Simulation summary

When the reaction O-H* + GeCl4 → O-GeCl3* + HCl on amorphous Al2O3 film surface with an areal OH density of 7.2/nm² (1.11 nm² cell) is calculated with ωB97M-V//r2SCAN+rVV10 (remark: r2SCAN+rVV10 missed its lab check on barriers; one patch of a glass that a learned potential made; the slab has a lower form), the transition-state energy (relative to the separated reactants) is -0.62 eV.
We ran rev-vdW-DF2//r2SCAN+rVV10 on the reaction Mo(CO)6 → Mo(CO)5* + CO* at a full inhibitor layer of 1,2,4-triazole (bound by triazole → C2H3N3*; 2.7 per nm²), less one molecule per cell, on clean (110) facet of W (1.48 nm² cell) (remark: not checked against measurements; an unconfirmed saddle) and found that its transition-state energy (relative to the separated reactants) is -3.82 eV, its activation barrier (from the adsorbed state) is 0.71 eV and its shift of the transition-state energy by the inhibitor (inhibited less uninhibited surface, each at its best site) is 1.03 eV.
When the reaction MoF6 → MoF5* + F* at a full inhibitor layer of trimethoxy(propyl)silane (bound by Si(nPr)(OMe)3 + H* → SiC5H13O2* + CH4O; 2.8 per nm²), less one molecule per cell, on amorphous SiO2 with 4.1 OH per nm² (1.45 nm² cell) is calculated with r2SCAN+rVV10 (remark: not checked against measurements; an unconfirmed saddle; one patch of a glass that a learned potential made; the slab has a lower form), the transition-state energy (relative to the separated reactants) is 0.16 eV and the activation barrier (from the adsorbed state) is 0.74 eV.
We ran r2SCAN+rVV10 on the reaction Hf(OiPr)4 → C12H27HfO4* + H* (by C-H scission; Hf(OiPr)4 = tetraisopropoxohafnium) at a full inhibitor layer of butanethiol (bound by BuSH → C4H9S* + ½ H2; 6.1 per nm²) on clean (111) facet of Cu (1.48 nm² cell) (remark: not checked against measurements; a surface atom is drawn up, over an unknown barrier; from a constrained structure, not a true saddle) and found that its transition-state energy (relative to the separated reactants) is 3.03 eV, its activation barrier (from the adsorbed state) is 3.71 eV and its shift of the transition-state energy by the inhibitor (inhibited less uninhibited surface, each at its best site) is 4.05 eV.
We ran r2SCAN on r2SCAN+rVV10 geometries on the reaction Mg-O + H2O → Mg-OH + H-O of one molecule with one Mg-O bond in a-MgSiO3 (lowest found in a search over such bonds) (remark: barely checked against measurements; a learned potential made the glass; probably about 0.2 eV too low, to judge by coupled cluster on molecules; the search is unsure in glasses with a metal; the molecule may have easier ways to react; the attacked bond doesn't fully break) and found that its transition-state energy (relative to the free gas and the empty glass) is -0.63 eV.
When the reaction [C2H3O2]* + Hf(NO3)4 → NO3* + [C2H3O2]Hf(NO3)3 at a full inhibitor layer of acetic acid (bound by AcOH + NH2* → C2H3O2* + NH3; 4.3 per nm²), less one molecule per cell, on a-Si3N4 with 4.3 NH2/nm² and 4.3 NH/nm² (1.16 nm² cell) is calculated with ωB97M-V//r2SCAN+rVV10 (remark: not checked against measurements; from a constrained structure, not a true saddle; its edge-sharing tetrahedra may be unusually reactive; one patch of a glass that a learned potential made; the slab has a lower form), the transition-state energy (relative to the separated reactants) is 0.70 eV and the activation barrier (from the adsorbed state) is 2.32 eV.
When the reaction Ru(C6H6)(chd) → C12H13Ru* + H* (by C-H scission; Ru(C6H6)(chd) = (benzene)(1,3-cyclohexadiene)ruthenium) at a full inhibitor layer of bis(dimethylamino)dimethylsilane (bound by SiMe2(NMe2)2 → SiC6H17N2* + ½ H2; 1.9 per nm²) on bare Ru(0001) (1.57 nm² cell) is calculated with r2SCAN+rVV10 (remark: not checked against measurements; an unconfirmed saddle; the inhibitors move aside, over an unknown barrier), the transition-state energy (relative to the separated reactants) is 0.17 eV, the activation barrier (from the adsorbed state) is 0.95 eV and the shift of the transition-state energy by the inhibitor (inhibited less uninhibited surface, each at its best site) is 3.29 eV.
We ran r2SCAN+rVV10 on the reaction Si-O + H2O → Si-OH + H-O of one molecule with one Si-O bond in non-crystalline silicon oxycarbide containing 9 atom % C but no H (simulation cell Si42C10O64) (at one 1.63 Å bond picked as typical, with the attacked Si bonded to 3 O and 1 C, and the leaving O to 2 Si at an angle of 139° to the bond) (remark: barely checked against measurements; the glass is a bond-switching model; other bonds change too; probably about 0.2 eV too low, to judge by coupled cluster on molecules; the highest of 3 saddles) and found that its transition-state energy (relative to the free gas and the empty glass) is 1.92 eV.
When the reaction [CH3O]* + HfCl4 → Cl* + [CH3O]HfCl3 at a full inhibitor layer of trimethoxy(propyl)silane (bound by Si(nPr)(OMe)3 → SiC5H13O2* + CH3O*; 1.7 per nm²) on clean TiN(100) (1.78 nm² cell) is calculated with optB88-vdW//r2SCAN+rVV10 (remark: not checked against measurements; from a constrained structure, not a true saddle; the top may be a constrained point on the way into the layer), the transition-state energy (relative to the separated reactants) is -0.46 eV.
We ran optB88-vdW//r2SCAN+rVV10 on the reaction [O]* + MoO2Cl2 → Cl* + [O]MoO2Cl* at a full inhibitor layer of butanoic acid (bound by nPrCOOH → C4H7O* + O* + ½ H2; 3.9 per nm²) on clean (110) facet of Mo (1.54 nm² cell) (remark: not checked against measurements) and found that its transition-state energy (relative to the separated reactants) is -0.53 eV, its activation barrier (from the adsorbed state) is 0.63 eV, its reaction energy (from the separated reactants to the adsorbed products) is -1.53 eV and its reaction energy (from the separated reactants to the separated products) is 3.24 eV.
When the reaction MoO2Cl2 → MoO2Cl* + Cl* at a full inhibitor layer of (dimethylamino)trimethylsilane (bound by SiMe3(NMe2) + H* → SiC3H9* + C2H7N; 2.5 per nm²), less one molecule per cell, on amorphous HfO2 with 6.7 OH per nm² (1.19 nm² cell) is calculated with HSE06-D3(BJ)//r2SCAN+rVV10 (remark: not checked against measurements; from a constrained structure, not a true saddle; one patch of a glass that a learned potential made), the transition-state energy (relative to the separated reactants) is -1.89 eV and the shift of the transition-state energy by the inhibitor (inhibited less uninhibited surface, each at its best site) is -0.05 eV.
We ran optB88-vdW//r2SCAN+rVV10 on the reaction Ru(EtCp)2 → C14H17Ru* + H* (by C-H scission, and then H2O leaves to the gas; Ru(EtCp)2 = bis(ethylcyclopentadienyl)ruthenium) at a full inhibitor layer of acetylacetone (enol) (bound by Hacac + OH* → C5H7O2* + H2O; 2.8 per nm²), less one molecule per cell, on wurtzite CoO(0001) with 5.7 bridging OH per nm² (a model of native cobalt oxide) (1.40 nm² cell) (remark: not checked against measurements; an unconfirmed saddle; this method nearly closes the oxide's gap) and found that its transition-state energy (relative to the separated reactants) is 0.21 eV, its activation barrier (from the adsorbed state) is 1.23 eV and its shift of the transition-state energy by the inhibitor (inhibited less uninhibited surface, each at its best site) is 0.24 eV.
When the reaction [C6H6N]* + Ru(EtCp)2 → EtCp* + [C6H6N]Ru(EtCp)* (Ru(EtCp)2 = bis(ethylcyclopentadienyl)ruthenium) at a full inhibitor layer of aniline (bound by aniline + OH* → C6H6N* + H2O; 2.3 per nm²) on hydroxylated m-ZrO2(-111) slab carrying 4.5 bridging OH per nm² (1.33 nm² cell) is calculated with HSE06-D3(BJ)//r2SCAN+rVV10 (remark: not checked against measurements; from a constrained structure, not a true saddle), the transition-state energy (relative to the separated reactants) is 0.95 eV and the activation barrier (from the adsorbed state) is 2.07 eV.
We ran rev-vdW-DF2 on r2SCAN+rVV10 geometries on the reaction P-O + H2O → P-OH + H-O of one molecule with one P-O bond in borophosphosilicate glass with three B and two P to 14 Si (modelled as Si28B6P4O75) (at one 1.58 Å bond picked for a low product, with the attacked P bonded to 4 O, and the leaving O to 1 P and 1 Si at an angle of 122° to the bond) (remark: barely checked against measurements; the glass is a bond-switching model; other bonds change too; probably about 0.2 eV too low, to judge by coupled cluster on molecules) and found that its transition-state energy (relative to the free gas and the empty glass) is 1.07 eV and its activation barrier (from the molecule's lowest state beside the bond) is 1.59 eV.